DFT results

At the GGA-PBEsol level, a free-standing 2D crystal of SnCuO$_{2}$ (P4mm) (1 monolayer) shows a work function of 5.11 eV.